In experiments on NbCr2 (Fd-3m), a = 6.99 Å (MgCu2 type). At the B3LYP level, C15 NbCr2 (Fd-3m) shows a unit-cell parameter a of 6.936 Å.

At the r2SCAN level, tantalum(III) chloride (TaCl₃) (C2/m, no. 12) shows a magnetization M of 0.00 Bohr magnetons per atom.